First-principles data

1. glassy InGaZnO4, O atom (bonded to 2 In and 1 Ga at 1.84 to 2.17 Å), defect-free, melt-quenched sample 4: DFT (r2SCAN) (remark: such values missed their lab check; a learned potential made the glass) ¹⁷O quadrupolar coupling constant C_Q 5.38 MHz, asymmetry parameter of the nuclear quadrupole interaction 0.58